First-principles data

Task: estimate the r²SCAN+rVV10 result for the band of the O-H stretch of hydrogen-bonded OH bonded to Si (one mode per cell) at the reacting site before the step O-HfCl3* + NH3 → O-HfCl2(NH2)* + HCl (earlier: HfCl4 binds at O-H and loses Cl as HCl) on (101) surface of α-cristobalite SiO₂ with 4.9 Q³ silanols/nm² (1.6 nm² cell).
Answer: mean bond length ⟨r⟩ of the stretching bonds 0.969 Å, bond-parallel Cartesian force constant k_∥ between the two bonded atoms 45.3 eV/Å² and HB length (H...Cl) 2.26 Å